compound & case & theory & remark & result \\
\hline
Zn-Sn co-doped wurtzite AlN with 25% Zn and 25% Sn on the cation sites & zero stress, one Al$_{24}$Zn$_{12}$Sn$_{12}$N$_{48}$ special quasirandom structure (SQS) & r2SCAN+rVV10 & - & average Bader charge of Al 2.49 e; average Bader charge of Zn 1.11 e; average Bader charge of Sn 2.02 e; average Bader charge of N -2.03 e \\
wurtzite AlN with Sc on 50% of the cation sites & (0001) film at +2% biaxial strain, one quasi-random Al24Sc24N48 cell & r2SCAN+rVV10 & - & average Bader charge of Al 2.50 e; average Bader charge of Sc 1.89 e; average Bader charge of N -2.19 e \\
ZB AlN containing 66.7% gallium (cation basis) & zero stress, one Ga$_{32}$Al$_{16}$N$_{48}$ special quasirandom structure (SQS) & r2SCAN+rVV10 & - & average Bader charge of Al 2.49 e; average Bader charge of Ga 1.65 e; average Bader charge of N -1.93 e \\
t-HfO$_{2}$ (space group P42/nmc) co-doped with 12.5% Al and 6.25% Si on cation sites plus 3.12% compensating V_O per O site & zero stress, one Hf$_{26}$Al$_{4}$Si$_{2}$O$_{62}$ special quasirandom structure (SQS) & r2SCAN+rVV10 & the tetragonal cell is distorted, and is tetragonal only on average & average Bader charge of Al 2.59 e; average Bader charge of Hf 2.73 e; average Bader charge of Si 3.31 e; average Bader charge of O -1.42 e \\
layered hexagonal phase of AlN with a boron cation fraction of 16.7%, constrained to stay flat & epitaxially strained to the (0001) plane of the wurtzite phase at +1% biaxial strain, single Al$_{40}$B$_{8}$N$_{48}$ SQS & r2SCAN+rVV10 & - & average Bader charge of Al 2.52 e; average Bader charge of B 2.27 e; average Bader charge of N -2.47 e \\
Al-doped tetragonal (P42/nmc) HfO$_{2}$ with Al on 6.25% of cation sites and compensating vacancies on 1.56% of O sites & film constrained in plane to the (001) net of the polar phase, biaxially strained by -3%, own lowest-energy orientation, alloy modeled by one Hf$_{30}$Al$_{2}$O$_{63}$ SQS & r2SCAN+rVV10 & the tetragonal cell is distorted, and is tetragonal only on average & average Bader charge of Al 2.58 e; average Bader charge of Hf 2.72 e; average Bader charge of O -1.38 e \\
Zn+Ta co-substituted AlN in the zinc blende structure (cation site fractions: Zn 4.17%, Ta 2.08%) & zero stress, one Al$_{45}$Zn$_{2}$TaN$_{48}$ special quasirandom structure (SQS) & r2SCAN+rVV10 & - & average Bader charge of Al 2.49 e; average Bader charge of Ta 2.50 e; average Bader charge of Zn 1.07 e; average Bader charge of N -2.43 e \\
lithium and titanium co-doped AlN, rocksalt phase, at 4.17% and 8.33% of the cation sites, respectively & zero stress, one Al$_{42}$Ti$_{4}$Li$_{2}$N$_{48}$ special quasirandom structure (SQS) & r2SCAN+rVV10 & - & average Bader charge of Al 2.54 e; average Bader charge of Li 0.88 e; average Bader charge of Ti 2.10 e; average Bader charge of N -2.44 e \\